First-principles data

When monoclinic CuNiV2O7 (space group Cc) is calculated with r²SCAN+rVV10, the calculated Eg is 0.91 eV.
We ran HSE06 hybrid DFT on a neutral vacant O site (site 5 of 6) in orthorhombic ordered Hf0.75Zr0.25O2 (space group Amm2) (24-atom cell, from the pure elements) (remark: doubtful) and found that its formation enthalpy is 6.27 eV.
When a neutral Te interstitial in WMo2VTe8 (space group P3m1) (36-atom cell) is calculated with PBEsol+DMFT, the highest long-lived on-site d-electron moment in the paramagnetic (PM) phase is 0.801 μB and the maximum short-time (τ = 0) d-shell moment is 2.033 μB.
When orthorhombic Pt8ZnCd5Al2 (space group Amm2) is calculated with DFT-LDA (remark: doubtful: it includes the strain energy of another functional's geometry), the ΔH_mix relative to Pt4Zn3Al (I4/mmm) and Pt4Cd3Al (I4/mmm) is 27.08 meV atom⁻¹.
When a Fe substitutional on Rh (11-fold site) in tetragonal NbRh5Si (space group P4/mmm) (1 in 20) is calculated with HSE06 hybrid DFT, the N(E) within ~0.4 eV of EF is 0.459 states/eV per atom, the spin polarisation of the electronic states near the Fermi level is 3.65 %, the net spin magnetization integrated over the cell is 3.576 μB and the maximum local spin moment is 3.505 μB.
When a neutral interstitial H atom in orthorhombic P (space group Amm2) (24-atom cell) is calculated with rVV10, the calculated widest DOS gap near the Fermi level EF is 0.501 eV and the calculated energy gap between occupied and unoccupied states is 0.000 eV. As measured, undoped P (black phosphorus) has a band gap of 0.3 eV (multilayer).
We ran r2SCAN meta-GGA on a neutral vacant Al site (site 1 of 3) in hexagonal MnAl5 (space group P6_322) (36-atom cell) and found that its N(E) within ~0.4 eV of EF is 0.429 states/eV per atom, its spin polarisation of the electronic states near the Fermi level is -2.34 %, its net spin magnetization integrated over the cell is 8.869 μB and its maximum local spin moment is 2.381 μB.
We ran DFT (PBEsol) on GaSeS (space group P1) (remark: doubtful) and found that its static dielectric constant κ is 13.4.
We ran r²SCAN+D3(BJ)-ATM+SOC on the (10-11) surface of hexagonal La2O3 (space group P-3m1) (5.9 Å film) and found that its electron affinity χ is 0.89 eV. Measurements on La2O3 (P-3m1) find an electron affinity of 1.9 eV.
When monoclinic Au4In4Sn3Bi (space group Pm) is calculated with DFT (PBEsol), the speed of sound (longitudinal, polycrystalline) is 2.766 km s⁻¹, the transverse acoustic velocity vT in polycrystalline form is 1.081 km s⁻¹ and the Debye temperature (elastic) is 125.7 K.
We ran PET-OMAD-S (machine-learned potential) on orthorhombic Au6Ag5Cu (space group Immm) and found that its lowest optical phonon frequency at Γ (imaginary shown as negative) is 57.52 1/cm.
When monoclinic Ra2NaAg3Si2S8 (space group P2) is calculated with HSE06 hybrid DFT, the median photon energy hν for optical transitions is 7.228 eV.
We ran DSH on tetragonal Ba3SiO5 (space group I4/mcm) and found that its calculated widest DOS gap near the Fermi level EF is 6.503 eV and its calculated energy gap between occupied and unoccupied states is 6.503 eV.
When a neutral W-on-Nb antisite defect (site 1 of 2) in tetragonal Nb3W4Mo (space group P4/mmm) (32-atom cell) is calculated with r2SCAN meta-GGA, the N(E) within ~0.4 eV of EF is 0.472 states/eV per atom.
When a neutral Si vacancy in ThCo9Si2 (space group I41/amd) (24-atom cell) is calculated with HSE06 hybrid DFT, the N(E) within ~0.4 eV of EF is 0.363 states/eV per atom, the spin polarisation of the electronic states near the Fermi level is -10.96 %, the net spin magnetization integrated over the cell is 30.08 μB and the maximum local spin moment is 1.990 μB.
We ran HSE06 hybrid DFT on the (110) surface of SrCa4S5 (space group C2/m) (11.4 Å film) and found that its calculated minimum direct energy gap is 2.913 eV.
When hexagonal Sc3CoAl3Sn2 (space group P-62m) is calculated with DFT (PBEsol), the bulk modulus K is 92 GPa.
When a 2D form of hexagonal Ni3GaTe2 (space group P6_3/mmc) (2 layers) is calculated with r²SCAN+rVV10, the N(E) within ~0.2 eV of EF is 0.586 states/eV per atom.
When a (110) slab of monoclinic Sr2P2O7 (space group C2/m) (5.7 Å film) is calculated with r2SCAN meta-GGA, the electron affinity χ is 1.05 eV.
When a Cu substitutional on Ag (next to 6 Ag, 4 Au and 2 Pt) in orthorhombic PtAuAg2 (space group Pmm2) (1 in 16) is calculated with HSE06 hybrid DFT, the N(E) within ~0.4 eV of EF is 0.266 states/eV per atom.
When a (11-20) slab of rhombohedral Mo2Ru5 (space group R-3m) (5.4 Å film) is calculated with DFT (PBEsol), the N(E) within ~0.2 eV of EF is 1.215 states/eV per atom.
When a neutral W vacancy (site 1 of 2) in WMoS2Te2 (space group Pm) (24-atom cell, from the pure elements) is calculated with HSE06 hybrid DFT (remark: doubtful: it includes the strain energy of another functional's geometry), the formation enthalpy is 4.05 eV.
When a neutral vacant Si site (site 2 of 2) in monoclinic ordered Sn0.125Ge0.625Si0.25 (space group Pm) (32-atom cell, from the pure elements) is calculated with HSE06 hybrid DFT (remark: doubtful: it includes the strain energy of another functional's geometry), the formation enthalpy is 2.17 eV.
When a 2D form of monoclinic ZrSnPtS6 (space group Cm) (2 layers) is calculated with HSE06 hybrid DFT, the effective mass of electrons is 1.16 mₑ.
We ran rMS-RPBEl on Y substituting for La (next to 3 S and 3 Se) in La8AsSe4S3 (space group R-3m) (1 in 16) and found that its N(E) within ~0.4 eV of EF is 0.485 states/eV per atom.
We ran rVV10 on Nb substituting for Ta in TaCl4 (space group C2/m) (1 in 12) and found that its substitution energy is -0.02 eV.
We ran DFT-LDA on an Al substitutional on As in a sheet of SnAsTe3 (1 in 7) and found that its N(E) within ~0.4 eV of EF is 0.440 states/eV per atom.
When Fe3Ni8 (space group C2/m) is calculated with HSE06 hybrid DFT, the total magnetic moment per atom is 1.43 μB/atom.
We ran HSE06 hybrid DFT on a (11-20) slab of rhombohedral ZnSe (space group R3m) (10.0 Å film) and found that its calculated Eg is 2.89 eV. In experiments on bulk ZnSe (cubic (Td)), the band gap is 2.82 eV (single crystal, direct).
We ran optB86b-vdW on a neutral Sn vacancy (next to 3 Au and 3 Cu) in AuCuIn2Sn4 (space group P3m1) (32-atom cell) and found that its N(E) within ~0.4 eV of EF is 0.492 states/eV per atom.
When trigonal CsCaSbCl6 (space group P312) is calculated with r2SCAN meta-GGA, the calculated Eg is 3.88 eV.
When a neutral Cd vacancy (site 2 of 5) in MgCd5SeTe5 (space group Pm) (24-atom cell) is calculated with DFT (PBEsol), the mean radial displacement of the defect's first coordination shell (positive outward) is -0.254 Å and the displacement d_max of the most displaced host atom is 0.332 Å.